First-principles data

## Ru (0001), bare, bis(ethylcyclopentadienyl)ruthenium adsorbed on a full inhibitor layer of (dimethylamino)trimethylsilane (bound by SiMe3(NMe2) → SiC5H14N* + ½ H2; 1.9 per nm²), less one molecule per cell,, 1.57 nm² cell, gas at 10 Pa
transition-state theory on optB88-vdW//r²SCAN+rVV10 results
remark: not checked against measurements; with estimated vibrations
lg θ$_{eq}$ for molecular adsorption at 250 °C, with no reactions considered: -3.5

## amorphous SiO$_{2}$ with 4.1 OH per 100 Å² of surface, Mo(CO)6 adsorbed on a full inhibitor layer of acetic acid (bound by AcOH + OH* → C2H3O2* + H2O; 3.4 per nm²), 1.45 nm² cell, gas at 10 Pa
transition-state theory on optB88-vdW//r²SCAN+rVV10 results
remark: not checked against measurements; one patch of a glass that a learned potential made; the slab has a lower form; with estimated vibrations
lg θ$_{eq}$ for molecular adsorption at 250 °C, with no reactions considered: -5.2

## clean (100) surface of TiN, MoCl5 adsorbed on a full inhibitor layer of pyridine (bound by pyridine → C5H4N* + ½ H2; 4.5 per nm²), less one molecule per cell,, 1.78 nm² cell, gas at 10 Pa
transition-state theory on rev-vdW-DF2//r²SCAN+rVV10 results
remark: not checked against measurements; with estimated vibrations
lg θ$_{eq}$ for molecular adsorption at 400 °C, with no reactions considered: 0.0

## amorphous Al$_{2}$O$_{3}$ with 7.2 OH per 100 Å² of surface, SiCl4 adsorbed, 1.11 nm² cell, gas at 10 Pa
transition-state theory on HSE06-D3(BJ)//r²SCAN+rVV10 results
remark: not checked against measurements; includes a surface proton's move; one patch of a glass that a learned potential made; the slab has a lower form
lg θ$_{eq}$ for molecular adsorption at 250 °C, with no reactions considered: -3.9